Calculated properties

A sheet of rhombohedral HfSe₆TaZr (#146) (2 monolayers) was studied in HSE06+D3(BJ), where its work function equals 5.00 eV.
Within DFT-r2SCAN, neutral antisite Te on the As sublattice (site 2 of 2) in triclinic As₃BiLa₆Te₂ (#2) (36-atom supercell) is found to have a mean outward shift of the defect site's first shell of neighbours of 0.140 Å and a largest shift of a host atom of 0.157 Å.
Fe (I4/mmm) was studied in DFT-PBEsol, where its lattice constant a equals 2.409 Å and its lattice constant c equals 3.400 Å.
Within DFT-HSE06, S substituting for O in Ti3Cu3O (Fd-3m) (1 in 4) (remark: doubtful: the average over energy may be far from the value at the Fermi level itself, and can even change the other way) is found to have a density of states within about 0.4 eV of the Fermi level of 0.567 states/eV per atom.
A neutral N-on-P antisite in In4N2PAs (P3m1) (32-atom cell) was studied in DFT-HSE06, where its density of states within about 0.4 eV of the Fermi level equals 0.073 states/eV per atom.
a tetragonal Al₃N₄Ti(100) slab (#139) (film thickness 6.2 Å) was studied in DFT-r2SCAN, where its density of states within about 0.2 eV of the Fermi level equals 0.377 states/eV per atom.
Within DFT-HSE06, monoclinic Ag₃BrI₂ (#8) is found to have a computed widest gap near the Fermi level of 2.415 eV and a computed gap between filled and empty levels of 2.415 eV.
A (10-11) film of Co₂Ni₂Pd (≈9-Å-thick layer, indices in the ordered crystal's lattice basis) was studied in DFT-PBEsol, where its computed band gap equals 0.00 eV.
Within PET-MAD-S 1.6 (machine-learned potential), a neutral B interstitial in monoclinic C₅Zr₆ (#12) (supercell size: 33 atoms, chemical potential limit: C-rich) is found to have a formation energy of -0.02 eV.
Ge3Si2C (P3m1) was studied in DFT-r2SCAN, where its formation energy equals 0.40 eV per atom.
trigonal Au₃BiIn₃Sb₂ (#156) was studied in MS-B86bl (remark: doubtful), where its density of states within about 0.2 eV of the Fermi level equals 0.410 states/eV per atom.
Within vdW-DF2, tetragonal SeTe₄Zn₅ (#119) is found to have an electron effective mass of 0.07 electron masses.